Calculations on the (010) surface plane of InGaS2 (P2_1/m, monoclinic) (film 9.2 angstroms in thickness) with DFT-r2SCAN yield a calculated smallest valence-to-conduction band gap at the same k-point of 1.802 eV.